Crystal & Space group & Case & Theory & Remark & Result \\
\hline
K3TiNb2O9 & P-3m1 & neutral Ti-on-Nb antisite, 30-atom cell, from the pure elements & mBEEF & doubtful: it includes the strain energy of another functional's geometry & E_f 1.48 eV \\
Hf2In3Zr (010) surface & Cmmm & 13.1 Å thick film & DFT (r2SCAN) & - & mean nearest-neighbour distance 3.088 Å; height difference between the highest and lowest nuclei in the film 11.26 Å; min. internuclear distance 3.059 Å \\
BaSrZn2SiSn & P3m1 & neutral Zn vacancy (next to 3 Sn), 24-atom cell, from the pure elements & r2SCAN+SOC & doubtful: it includes the strain energy of another functional's geometry & E_f 0.94 eV \\
C6Ti3V2Zr & C2/m & Fe replacing vanadium, 1 out of 6 & DFT (r2SCAN) & - & lattice parameter along the a axis 10.15 Å; lattice parameter b 3.068 Å; lattice parameter c 8.692 Å; mean distance between the dopant and its 6 nearest neighbours 2.134 Å; lattice volume change on a per-atom basis -0.109 % \\
Sn2Cr3Se8 & C2/m & neutral Sn vacancy, 26-atom cell & hybrid DFT (HSE06) & - & total magnetic moment per cell 15.56 Bohr magnetons; maximum spin magnetic moment on a single atom 3.283 Bohr magnetons \\
HgSTeZn & P-4m2 & - & SevenNet-0 (machine-learned potential) & - & bulk modulus B 45 GPa \\
Au & C2/m & Cu substituting for Au (site 2 of 2), 1 in 27 & hybrid DFT (HSE06) & doubtful: it includes the strain energy of another functional's geometry & substitution energy -0.12 eV \\
CoSiTi & P21/m & - & DFT (PBEsol) & - & lattice parameter along the a axis 6.037 Å; lattice parameter b 3.646 Å; lattice parameter c 10.34 Å; D_calc 5.909 g cm⁻³; mean nearest-neighbour distance 2.368 Å; cell angle beta (conventional cell) 90.33 degrees \\
CaAgF3 & R3c & neutral Cu interstitial, 30-atom cell, from the pure elements & hybrid DFT (HSE06) & doubtful: it includes the strain energy of another functional's geometry & E_f 2.92 eV \\
IrRh (110) surface & Pmmn & 8.8 Å thick film & DFT (PBEsol) & - & mean density of states in a window of roughly ±0.2 eV centred on E_F 1.271 states/eV per atom \\
Br5NiRb2 (100) surface & I4mm & 11.1 Å thick film & PBEsol+DMFT & - & largest long-lived d-shell local moment in the paramagnetic state 1.148 Bohr magnetons; largest instantaneous d-shell moment m_inst 1.467 Bohr magnetons \\
Mg2ZnCoF8 & P-1 & - & DFT (PBEsol) & - & maximum spin magnetic moment on a single atom 2.552 Bohr magnetons; ΔH_mix relative to Mg3CoF8 (C2/m) and Zn3CoF8 (C2/m) 0.454 meV/atom \\
NiO2Pt & - & (11-20) thin film, with a thickness of about 7 Å, orientation given in the ordered crystal's own axes & DFT (r2SCAN) & not the ground state & E_vac − E_F 4.72 eV \\
CaH4O2BrCl & Cm & - & MACE-MPA-0 (machine-learned potential) & - & largest normal-mode wavenumber at the simulation cell's Brillouin-zone center 3491 cm^-1 \\
AlAu4MgZn2 & R-3m & Pb replacing Al, 1 out of 4 & r2SCAN+rVV10 & - & substitution energy 1.66 eV \\
Ruddlesden–Popper Cr3O10Sr4 & - & S replacing O (site 4 of 4), 5% S doping & DFT (r2SCAN) & not the ground state & lattice parameter c 27.84 Å; mean distance between the dopant and its 2 nearest neighbours 2.205 Å; lattice volume change on a per-atom basis 5.232 % \\
HgZnSSe & R3m & - & Stillinger-Weber (force field) & - & cell volume per atom 23.8 Å^3/atom \\
Cr2S4Zr & - & (001) thin film, film thickness ~11 Å, plane indexed on the ordered lattice, Se replacing the outermost S atoms & DFT (LDA) & - & mean density of states in a window of roughly ±0.2 eV centred on E_F 0.711 states/eV per atom; DOS spin polarization near E_F 8.09 %; maximum spin magnetic moment on a single atom 1.486 Bohr magnetons \\
BaCaGe & Pnma & Mg replacing Ca, 1 out of 8 & DFT (r2SCAN) & - & substitution energy 0.49 eV \\
Mg4La2RhAg & Amm2 & Y substituting for La (13-fold site), 1 in 8 & hybrid DFT (HSE06) & - & mean density of states in a window of roughly ±0.4 eV centred on E_F 0.480 states/eV per atom \\
O6Sr2TiZr & I4/m & - & rigid-ion Morse (force field) & - & cell volume per atom 13.1 Å^3/atom \\
I5In4Tl & Immm & neutral In vacancy (site 2 of 2), 30-atom supercell & DFT (PBEsol) & - & calculated maximum gap around the Fermi energy 1.119 eV; calculated E_LUMO − E_HOMO 0.000 eV \\
CuGd & Pm-3m & - & PBEsol+SOC & - & mean density of states in a window of roughly ±0.2 eV centred on E_F 0.893 states/eV per atom; maximum spin magnetic moment on a single atom 6.779 Bohr magnetons; magnitude of the largest atomic orbital magnetic moment 0.072 Bohr magnetons \\
Ba2SrGe6 & Immm & - & DFT (r2SCAN) & - & cell volume per atom 30.6 Å^3/atom \\